Calculated properties

[DFT-LDA] Na3BN2 (P2_1/c, no. 14), V(B)[0], 24-atom simulation cell, with respect to the elemental phases (remark: doubtful: it includes the strain energy of another functional's geometry): defect formation energy = 4.8 eV
[optB88-vdW] (010)-oriented TaIrSi surface (Pnma, no. 62), film 5.7 angstroms in thickness: N(E) within ~0.2 eV of EF = 0.668 states/eV per atom
[DFT (PBE)] MnCoPtNi, film with its surfaces parallel to the (110) planes, around 8 Å in thickness, indices relative to the ordered structure's axes: N(E) within ~0.2 eV of EF = 1.081 states/eV per atom, spin polarization near the Fermi level = -38.96 %, max. atomic spin moment ms = 3.707 Bohr magnetons
[DFT (PBE)] (100)-oriented RuCuAl4 surface (I422, no. 97), film 9.0 angstroms in thickness: N(E) within ~0.2 eV of EF = 0.568 states/eV per atom
[DFT (PBE)] (010)-oriented ordered GaAs0.8Sb0.2 surface (Cm, no. 8), film 8.1 angstroms in thickness (remark: doubtful: it includes the strain energy of another functional's geometry): surface energy σ = 0.5 J/m^2
[DFT (PBE)] (0001)-oriented C40 tantalum disilicide surface, film 8.8 angstroms in thickness: surface energy σ = 2.3 J/m^2
[r2SCAN+rVV10] ordered In0.25Ga0.75Se0.5S0.5 (P3m1, no. 156), Al(In), on 1 of 4 sublattice sites (remark: doubtful: it includes the strain energy of another functional's geometry): ΔE_sub = -0.9 eV
[LAK] barium iron tantalate (Ba2FeTaO6) (P4/mmm, no. 123): N(E) within ~0.4 eV of EF = 0.081 states/eV per atom, spin polarization near the Fermi level = -46.76 %, max. atomic spin moment ms = 4.088 Bohr magnetons
[SevenNet-0 (machine-learned potential)] Mg2CdZn3O6 (R3, no. 146): cell volume per atom = 13 Å^3/atom
[DFT (PBE)] MgZnSe2 (P3m1), (11-20) surface, 8.3 Å film: conduction band minimum below the vacuum level = 3.7 eV
[PBE+D3(BJ)] (110)-oriented Rb4HCl3 surface (P4/mmm, no. 123), film 9.7 angstroms in thickness (remark: doubtful: it includes the strain energy of another functional's geometry): surface energy σ = 0.2 J/m^2
[DFT (PBE)] ordered Ga0.25Al0.75As0.25Sb0.75 (R3m, no. 160), V(Sb)[0] (next to 1 Al and 3 Ga), 32-atom simulation cell, with respect to the elemental phases: defect formation energy = 2.6 eV
[PBE+D3(BJ)] Pb3SnO4 (Pm), sheet, 1 layer: average distance from each atom to its closest neighbor = 2.211 Å, thickness excluding van der Waals radii = 2.782 Å, a-axis length = 4.698 Å, b-axis length = 5.599 Å
[r2SCAN meta-GGA] YHg (Pm-3m, no. 221): calculated electronic band gap = 0.0 eV
[DFT (PBE)] Cu2BrCl (Cm): enthalpy of formation = -0.4 eV atom⁻¹
[MACE-MPA-0 (machine-learned potential)] tantalum disulphide (TaS2), V(Ta)[0] in a sheet, supercell of 36 atoms, under sulfur-rich conditions: defect formation energy = 0.2 eV